{"formula": "In-doped Y3Si5(0001)/Si(111) interface (In on Si site)", "case": "1.3×10¹⁴ cm⁻²", "xc": "r2SCAN", "remark": "a nearly equal site gives another shift; an idealized interface; this method failed its lab check", "energy relative to the main interface site (in place of Si, in the interior of Y3Si5) [eV]": -0.06}
{"formula": "NiSi2(110)/Si(110) junction with Pd replacing Ni at the interface", "case": "1.59×10¹⁴ cm⁻²", "xc": "HSE06", "remark": "another sort of site lies lower; an idealized interface; the same calculation in r2SCAN failed its lab check", "energy relative to the main interface site (in place of Si, in the first atomic layer of NiSi2) [eV]": -0.26, "energy relative to the main interface site (in place of Ni, in the first atomic layer of NiSi2) [eV]": 0.00, "energy relative to the main interface site (in place of Ni, in the interior of NiSi2) [eV]": 0.28}